Compound & Case & Method & Remark & Electronic energy of the first transition state relative to the separated reactants (Ge-O forms and Ge-H breaks) [kJ/mol] \\
\hline
aqueous-phase Ge–H bond breaking by the OH⁻ ion in GeH(GeH3)2-H (a molecular model of germanium) & 1 further explicit water, etchant at 1 mol/L, direct path with no adduct & ωB97M-V/SMD//B3LYP-D4 & this method missed its lab check; no saddle was found, so a constrained structure stands in for it; with so few waters the separated reactants lie too high, so the etchant seems too reactive & 61.7 \\